Calculated properties

r²SCAN gives MnZn2As2 [R-3m] a density of 5.98 g/cm3, an energy relative to the most stable decomposition products of 41 meV/atom, a cohesive energy (E_coh) of 2.63 eV/atom and a D(E_F) of 0.05 per eV per atom.
r²SCAN gives RuCu3Si3 [P1] a density of 6.90 g/cm3, an energy relative to the most stable decomposition products of 153 meV/atom, a cohesive energy (E_coh) of 4.70 eV/atom and a D(E_F) of 0.21 per eV per atom.
r²SCAN predicts that V3W5Cu2 [P4/nmm] has a density of 14.00 g/cm3, an energy relative to the most stable decomposition products of 23 meV/atom, a cohesive energy (E_coh) of 6.22 eV/atom and a D(E_F) of 0.44 per eV per atom.
r²SCAN predicts that NiIn4C2 [P-3] has a density of 6.58 g/cm3, an energy relative to the most stable decomposition products of 43 meV/atom, a cohesive energy (E_coh) of 4.26 eV/atom and a D(E_F) of 0.30 per eV per atom.
Experiment gives CrI2 (phase not stated) a density of 5.1 g/cm³ (298 K) and a cohesive energy of 2.65 eV per atom (heats of formation). r²SCAN+rVV10 gives orthorhombic CrI2 a density of 5.07 g/cm3, an energy relative to the most stable decomposition products of -21 meV/atom and a cohesive energy (E_coh) of 2.81 eV/atom.
r²SCAN+rVV10 predicts that HgGe2Bi2 [C2/m] has a density of 8.70 g/cm3, an energy relative to the most stable decomposition products of 51 meV/atom, a cohesive energy (E_coh) of 2.74 eV/atom and a D(E_F) of 0.10 per eV per atom.
r²SCAN+rVV10 predicts that Mo2Te3 [P-1] has a density of 7.52 g/cm3, an energy relative to the most stable decomposition products of 45 meV/atom, a cohesive energy (E_coh) of 4.15 eV/atom and a D(E_F) of 0.39 per eV per atom.
r²SCAN predicts that Sn2Si [Imm2] has a density of 4.95 g/cm3, an energy relative to the most stable decomposition products of 118 meV/atom and a cohesive energy (E_coh) of 3.61 eV/atom.
r²SCAN+U predicts that CrVO4 [Cmm2] has a density of 4.66 g/cm3.
r²SCAN gives CaAu [Cmcm] a density of 7.81 g/cm3, a cohesive energy (E_coh) of 3.60 eV/atom and a D(E_F) of 0.626 per eV per atom.
r²SCAN gives ScZr8Co9Ni3Sn9 [P31m] a density of 8.05 g/cm3, an energy relative to the most stable decomposition products of 32 meV/atom, a cohesive energy (E_coh) of 5.01 eV/atom and a D(E_F) of 0.21 per eV per atom.
r²SCAN predicts that CaFeIn [P-62m] has a density of 5.08 g/cm3, an energy relative to the most stable decomposition products of 474 meV/atom, a cohesive energy (E_coh) of 2.97 eV/atom and a D(E_F) of 0.59 per eV per atom.
r²SCAN+rVV10 gives YCrNbO7 [P-1] a density of 4.07 g/cm3, an energy relative to the most stable decomposition products of 34 meV/atom and a cohesive energy (E_coh) of 6.26 eV/atom.
Experimentally, FeSe2 (Pnnm) has a density of 7.134 g/cm³ (300 K). r²SCAN gives FeSe2 [I-42d] a density of 4.78 g/cm3, an energy relative to the most stable decomposition products of 231 meV/atom, a cohesive energy (E_coh) of 3.33 eV/atom and a D(E_F) of 0.71 per eV per atom.
r²SCAN+U predicts that Mn2WO4 [Fd-3m] has a density of 6.93 g/cm3 and an energy relative to the most stable decomposition products of 212 meV/atom.
r²SCAN predicts that Pt2VGa [I4/mmm] has a density of 14.50 g/cm3, an energy relative to the most stable decomposition products of 30 meV/atom, a cohesive energy (E_coh) of 5.38 eV/atom and a D(E_F) of 0.13 per eV per atom.